Simulation summary

Calculations on TlGeAsTe (#31) with r2SCAN+rVV10 yield a volume of 28.9 Å3/atom.